Simulation summary

At the TPSS level, a neutral niobium-on-zirconium antisite defect in ZrNbGe2Sb2 (P4mm) (24 atoms/cell) shows a density of states within about 0.4 eV of the Fermi energy of 0.313 states/eV per atom.

According to r2SCAN, a neutral Hf-on-Zr antisite in Hf4ZrN4 (I4/m) (36-atom cell) has a density of states within about 0.4 eV of the Fermi energy of 0.372 states/eV per atom.

According to PBEsol, substitutional tellurium on the phosphorus site (9-fold site) in Pd2P (Cmc21) (doped with 25% tellurium) has a density of states within about 0.4 eV of the Fermi energy of 0.356 states/eV per atom.

At the r2SCAN+SOC level, substitutional indium on the antimony site in Hf3Ti7Ga3Sb3 (P-62m) (on 1 of 6 sublattice sites) shows a density of states within about 0.4 eV of the Fermi energy of 0.690 states/eV per atom.

According to r2SCAN, Sr3Ag3Zn7Ga (P1) (dopants far apart) has a density of states within about 0.4 eV of the Fermi energy of 0.415 states/eV per atom.

According to PBEsol, Cr3GeC (Cmcm) has a density of states within about 0.4 eV of the Fermi energy of 1.017 states/eV per atom, a spin polarization near the Fermi level of 4.28 % and a largest local magnetic moment (spin contribution) of 0.598 μB.

According to HSE06, a neutral N vacancy (next to 6 Mo) in Ti2Mo6CN3 (C2) (36-atom cell) has a density of states within about 0.4 eV of the Fermi energy of 0.376 states/eV per atom.

At the v2-sregTM level, substitutional tellurium on the phosphorus site in Sr2Pd4PSb3 (P-4m2) (on 1 of 4 sublattice sites) shows a density of states within about 0.4 eV of the Fermi energy of 0.476 states/eV per atom.